At the LDA level, cubic CsNa3Cl4 (cesium sodium chloride) in Pm-3m (remark: doubtful: the cell and its end members may not have kept one structure) shows an E_mix (ref. NaCl and CsCl, both Fm-3m) of 181.9 meV atom⁻¹.